| crystal | space group | case | theory | result |
|---|---|---|---|---|
| triniobium germanide(130) surface | P42/n | - | r2SCAN | surface energy 2.20 J/m² |
| Ir6ZnGa5 | Immm | - | r²SCAN, harmonic | lowest optical phonon at Γ (negative if imaginary) by r2SCAN 82 cm⁻¹; highest phonon at Γ without the LO shift by r2SCAN 239 cm⁻¹; lowest phonon among the waves that double the cell (negative if imaginary) by r2SCAN 54 cm⁻¹; most imaginary phonon (negative, or 0 if there is none) by r2SCAN 0 cm⁻¹; top of the phonon spectrum by r2SCAN 264 cm⁻¹; mean phonon frequency by r2SCAN 155 cm⁻¹ |
| Zr6CoSb2(10-10) surface | P-62m | spin-restricted | r2SCAN | surface energy 1.58 J/m² |
| C6ON4(111) surface | P21/c | - | r²SCAN+rVV10 | surface energy 0.16 J/m² |